DFT results

- Ge3BiGaTe6 (Cm), neutral interstitial Cu atom, supercell size: 33 atoms, reference: pure elements: rVV10 defect formation energy 0.46 eV
- MgSn4Te5 (C2/m), neutral vacancy on the Te sublattice (site 2 of 3), supercell size: 30 atoms, reference: pure elements: LDA defect formation energy 2.12 eV
- O3-sodium titanium disulfide (R-3m), neutral vacancy on the Ti sublattice, supercell size: 28 atoms, reference: pure elements: rev-vdW-DF2 (remark: doubtful: it includes the strain energy of another functional's geometry) defect formation energy 3.03 eV
- FePt4Pd4 (I4/mmm), neutral interstitial C atom, supercell size: 27 atoms, reference: pure elements: MS1 (remark: doubtful: it includes the strain energy of another functional's geometry) defect formation energy 2.00 eV